Simulation summary

formula & space group & case & measured & method & remark & result \\
\hline
rhombohedral As1 Ga3 In1 P3 & R3m & (11-20) surface, 4.0 Å film & - & r2SCAN & - & electron affinity χ 3.61 eV \\
trigonal Ga3 N2 P1 & P3m1 & neutral Ga monovacancy (V$_{Ga}$) (next to 3 N), 24-atom cell, from the pure elements & - & r2SCAN & - & E$_{form}$ 4.68 eV \\
tetragonal Ru5 Si4 Ta1 & P4/mmm & - & - & PBEsol & doubtful & near-Fermi-level density of states (DOS, window half-width ≈ 0.2 eV) 0.333 states/eV per atom \\
hexagonal Mg2 Tl1 & P-62m & (10-10) surface, 21.1 Å film & - & LDA & - & near-Fermi-level density of states (DOS, window half-width ≈ 0.2 eV) 0.353 states/eV per atom \\
rhombohedral Rb4 Se1 Te1 & R-3m & - & - & MACE-MPA-0+D3(BJ) (machine-learned potential) & - & incompressibility 15 GPa \\
orthorhombic mercury(II) selenide & Pmmn & - & HgSe (sphalerite, F-43m): formation enthalpy = -58.6 kJ/mol & LDA & doubtful: it includes the strain energy of another functional's geometry & ΔE$_{f}$ -0.10 eV per atom \\
Hf3 S1 Se2 Te3 & - & neutral Se-on-S antisite (Se$_{S}$) in a sheet, 36-atom cell & - & LDA & - & electron work function 5.02 eV \\
cubic Al1 Co1 Mo1 Ti1 & F-43m & Nb dopant on a Ti site (Nb$_{Ti}$), 12.5% Nb & - & r2SCAN & - & near-Fermi-level density of states (DOS, window half-width ≈ 0.4 eV) 0.640 states/eV per atom; spin polarisation near the Fermi level 1.18 %; total spin moment m$_{s}$ of the cell 29.86 μ_B; maximum spin magnetic moment on a single atom 1.852 μ_B \\